DFT results

formula, space group, case, functional, remark, result
Ti₆CO₂, #58, -, HSE06, -, calculated band gap 0.0 eV
VPt12Pd3, P4/mmm, "Au substituting for Pt (site 3 of 5), 4.17% Au", r2SCAN, -, density of states within about 0.4 eV of the Fermi energy 1.288 states/eV per atom
AlB2-type hafnium diboride, -, "(10-11) slab, thickness t = 19.2 Å", HSE03, doubtful: it includes the strain energy of another functional's geometry, γ_surf 3.1 J/m²
tetragonal zinc phosphide, -, "substitutional ruthenium impurity at the zinc site (site 3 of 3), on 1 of 24 sublattice sites", BEEF-vdW, doubtful: it includes the strain energy of another functional's geometry, substitution energy E_sub 1.5 eV
Na₂MgSnSe₄, #82, "(100) slab, thickness t = 17.2 Å", HISS, -, calculated band gap 3.0 eV
Mg₂PbF₆, #162, "neutral vacancy on the magnesium sublattice, 27-atom simulation cell, with respect to the elemental phases", SevenNet-l3i5 (machine-learned potential), -, ΔE_f 9.8 eV
LaNbSi₃, #194, -, PBEsol, -, atomic volume 19 Å^3/atom
MgHf2Ni9, C2/m, "Fe substituting for Ni (site 2 of 3), 1 in 27", PBEsol, -, "a 8.253 angstrom; cell parameter along the b axis 4.765 angstrom; unit-cell edge length c 8.246 angstrom; ⟨d_NN⟩ (dopant site, 6-fold coordination) 2.423 angstrom; relative change in volume per atom 0.306 %"
PdCoO₂ delafossite, -, "substitutional calcium impurity at the cobalt site, on 1 of 7 sublattice sites", r2SCAN, -, "a 2.883 angstrom; unit-cell edge length c 17.84 angstrom; ⟨d_NN⟩ (dopant site, 6-fold coordination) 2.169 angstrom; relative change in volume per atom 4.658 %"
Ru₂Ni₂Cu, #139, "(110) slab, thickness t = 5.5 Å", HSE06, -, calculated band gap 0.0 eV
Sc2Mn3Fe, P63/mmc, "Mg substituting for Sc, 1 in 12", PBEsol, -, "a 4.750 angstrom; unit-cell edge length c 8.117 angstrom; ⟨d_NN⟩ (dopant site, 16-fold coordination) 2.848 angstrom; relative change in volume per atom -0.363 %"
HfRhSi, -, "(100) surface slab, roughly 13 Å in thickness, outermost Hf sites occupied by Zr", HSE06, -, calculated band gap 0.0 eV